Calculations on a (010)-oriented surface of orthorhombic Ca6Zn5Ga (space group Cmmm) (22.9 Å thick) with PBEsol yield a D(E) averaged from about 0.2 eV below to about 0.2 eV above EF of 0.667 states/eV per atom. Calculations on the (100) surface of SrCaSi4 (space group I-4m2) (6.5 Å film) with HSE06 yield a D(E) averaged from about 0.2 eV below to about 0.2 eV above EF of 0.332 states/eV per atom. With TM, we obtain for a (10-10)-oriented surface of trigonal CaAu2AgAl2 (space group P-3m1) (7.7 Å thick) a D(E) averaged from about 0.2 eV below to about 0.2 eV above EF of 0.364 states/eV per atom. Calculations on a (001)-oriented surface of orthorhombic BaInAs (space group Pnma) (9.5 Å thick) with PBEsol yield a D(E) averaged from about 0.2 eV below to about 0.2 eV above EF of 0.222 states/eV per atom. Calculations on a (100)-oriented film of ZrCoBC (film thickness ~10 Å, plane indexed on the ordered lattice, Fe replacing the outermost Co atoms) with r²SCAN yield a D(E) averaged from about 0.2 eV below to about 0.2 eV above EF of 0.401 states/eV per atom, a spin polarisation near the Fermi level of -27.59 % and a maximum site-projected spin moment of 2.664 Bohr magnetons. Calculations on a (010)-oriented surface of monoclinic TiAlNb2C4 (space group C2/m) (4.6 Å thick) with HSE12s yield a D(E) averaged from about 0.2 eV below to about 0.2 eV above EF of 0.341 states/eV per atom. With r²SCAN, we obtain for a (010)-oriented surface of monoclinic Y6Sb5Se (space group C2/m) (12.8 Å thick) a D(E) averaged from about 0.2 eV below to about 0.2 eV above EF of 0.286 states/eV per atom. With r2SCAN+SOC, we obtain for the (010) surface of SrAg2GaSn (space group Imm2) (4.5 Å film) a D(E) averaged from about 0.2 eV below to about 0.2 eV above EF of 0.523 states/eV per atom. With HSE06, we obtain for a (110)-oriented surface of orthorhombic Ti3MoSi4 (space group Cmc21) (11.7 Å thick) a D(E) averaged from about 0.2 eV below to about 0.2 eV above EF of 0.468 states/eV per atom. Calculations on a (11-20)-oriented surface of trigonal Ba2Rh (space group P-3m1) (8.8 Å thick) with BEEF-vdW (remark: doubtful) yield a D(E) averaged from about 0.2 eV below to about 0.2 eV above EF of 0.961 states/eV per atom. With optB88-vdW, we obtain for a (110)-oriented surface of cubic V3Ir (space group Fm-3m) (8.4 Å thick) a D(E) averaged from about 0.2 eV below to about 0.2 eV above EF of 0.919 states/eV per atom. Calculations on monoclinic Ti2Nb2CN3 (space group C2/m) with r2SCAN+SOC yield a D(E) averaged from about 0.2 eV below to about 0.2 eV above EF of 0.325 states/eV per atom.